When hexagonal ScRuSi is calculated with rMS-RPBEl, the density of states within about 0.4 eV of the Fermi level is 0.281 states/eV per atom.
When a neutral titanium vacancy defect (VTi) in Ta1 Ti2 Zn6 (No. 191) (27-atom cell) is calculated with r2SCAN+SOC, the density of states within about 0.4 eV of the Fermi level is 0.602 states/eV per atom.
We ran r2SCAN on Al2 Ni1 Ti1 (No. 156) and found that its density of states within about 0.4 eV of the Fermi level is 0.621 states/eV per atom.
When a substitutional iron impurity at the cobalt site (FeCo) (site 1 of 2) in C14 NbCo2 (1 in 24) is calculated with PBEsol, the density of states within about 0.4 eV of the Fermi level is 1.445 states/eV per atom, the spin polarisation near the Fermi level is -4.38 %, the net spin moment of the cell is 8.311 μB and the largest spin moment on one atom is 1.411 μB.
When a neutral niobium vacancy defect (VNb) in Al1 Co1 Nb1 Ni1 (No. 216) (32-atom cell) is calculated with HISS, the density of states within about 0.4 eV of the Fermi level is 0.249 states/eV per atom, the spin polarisation near the Fermi level is -6.46 %, the net spin moment of the cell is 16.37 μB and the largest spin moment on one atom is 1.731 μB.
When a neutral Rh vacancy in Rh3Bi2S2 (R-3m) (28-atom cell) is calculated with r2SCAN+SOC, the density of states within about 0.4 eV of the Fermi level is 0.515 states/eV per atom.
When substitutional sodium (NaAu) in bcc Au (1 in 32) is calculated with PBEsol, the density of states within about 0.4 eV of the Fermi level is 0.278 states/eV per atom.
When In1 Mg2 Nb1 Rh4 (No. 123) is calculated with PBEsol, the density of states within about 0.4 eV of the Fermi level is 0.335 states/eV per atom.